First-principles data

LuGa3O6 (R3); revPBE; volume 11.3 Å³ per atom
LiCuPbN2 (P-4m2), at 4 GPa; DFT (PBEsol); change in volume -3.649 %
ordered Cd0.5Hg0.5S (P-4m2); DFT (PBE); hole mass (harmonic mean over directions) 0.119 m_e
VLi2Se2 (Fmm2); DFT (PBEsol); energy of formation -0.73 eV per atom
Al2Ga2InN5 (R3m); MACE-MPA-0+D3(BJ) (machine-learned potential); energy of formation -0.82 eV per atom
NaLiLa2Se4 (P4/mmm); PET-OMAD-S (machine-learned potential); elastic constant C44 10.85 GPa
Hf2SSe3, sheet; HSE03; electron affinity 4.96 eV
InScY2N4 (Pmmm); DFT (PBE); lowest optical phonon at the zone centre (negative if imaginary) 50.62 cm⁻¹
CdHgSe2 (P-4m2); DFT (PBEsol) (remark: without LO-TO splitting); top optical phonon 180 cm⁻¹
MnLu2O4 (P4/ncc); PBE+U; energy of formation -3.31 eV per atom
Ni2CoMnB2 (Fmm2); DFT (PBE); density of states within about 0.2 eV of the Fermi level 0.855 states/eV per atom; spin polarisation near the Fermi level -0.05 %; largest spin moment on one atom 2.073 μB
ordered Si0.5Sn0.5 (Cm), +1% equibiaxial strain in (001); GFN1-xTB (tight binding); energy relative to the unstrained cell 1.619 meV/atom; mean in-plane stress, positive in tension 0.956 GPa
Hf4C3N (Pm-3m); DFT (PBEsol); density of states within about 0.2 eV of the Fermi level 0.173 states/eV per atom; shear modulus (Hill average) 204.8 GPa; Young's modulus (Hill average) 488.9 GPa; elastic constant C11 579.4 GPa; elastic constant C12 108.8 GPa; elastic constant C44 186.7 GPa
AgOsS3 (R3c), +1% equibiaxial strain in (0001); revPBE; calculated band gap 0.00 eV
Sc3TiAl2O9 (P4/mmm); SevenNet-l3i5 (machine-learned potential); lowest optical phonon at the zone centre (negative if imaginary) -276.3 cm⁻¹
V3C2 (Pnma); DFT (PBE); density of states within about 0.4 eV of the Fermi level 0.613 states/eV per atom